[r2SCAN] Zr(CO3)(OH)2 (space group P21, no. 4): formation energy from the elements = -2.0 eV per atom
[r2SCAN] CoNi2 (space group R-3m): formation energy from the elements = 0.0 eV per atom
[r2SCAN+rVV10] mercury cadmium telluride Hg2CdTe3 (space group Cc, no. 9): formation energy from the elements = -0.3 eV per atom
[PBEsol] potassium niobium selenide K2Nb3Se6 (space group P63/mcm, no. 193): formation energy from the elements = -1.1 eV per atom
[r2SCAN+rVV10] bismuth zinc chloride Bi2ZnCl4 (space group R-3c, no. 167): formation energy from the elements = -1.0 eV per atom
[r2SCAN] gold titanium nitride Au3Ti8N6 (space group R-3m, no. 166), without spin polarization: formation energy from the elements = -1.5 eV per atom
[r2SCAN] manganese cobalt aluminum antimonide Mn2Co4AlSb (space group I41/amd, no. 141): formation energy from the elements = -0.3 eV per atom
[r2SCANh] SmTiO2N (space group Pc): formation energy from the elements = -3.0 eV per atom
[r2SCAN+rVV10] CsZrTe2 (space group R-3m): formation energy from the elements = -1.2 eV per atom
[r2SCAN+rVV10] CsTi3PbBi3 (space group R-3m): formation energy from the elements = -0.4 eV per atom
[r2SCAN+rVV10] SrCaTe2 (space group R-3m): formation energy from the elements = -2.0 eV per atom
[HSEsol] CaY2ZnAl2Hf2O12 (space group I-42d, no. 122): formation energy from the elements = -3.4 eV per atom